compound, symmetry, method, average hole effective mass [m₀]
trigonal SrCa2Sb2, "P-3m1, No. 164", "r²SCAN+rVV10, without spin-orbit coupling, averaged at 300 K, over all directions", 0.65
rhombohedral ScGeSe3, "R-3, No. 148", "r²SCAN, averaged at 300 K", 2.15